DFT results

r2SCAN + SOC run on Ba2GeAs2 (No. 14), valence-band holes (remark: The undoped crystal's own electrons and holes change the coefficient by 10 μV/K or more up to 10¹⁸ per cm³ at 600 K and up to 10¹⁹ at 900 K, and the second set's often at heavier doping and lower temperature too. Those values, of which some even have their sign reversed, hang on the gap, and on giving electrons and holes the same relaxation time. r2SCAN usually makes a gap too narrow. HSE06 gives these bands a gap of 0.91 eV) finished: (S²σ/τ)_max at T = 300 K subject to abs(S) ≥ 100 μV/K = 4.3 ×10¹⁰ W/(m K² s)